Simulation summary

DFT (LDA) run on Sr2CaI6 (P-62m) (remark: doubtful: the cell and its end members may not have kept one structure) finished: energy of mixing from SrI2 and CaI2 in the P-62m structure = -11.25 meV/atom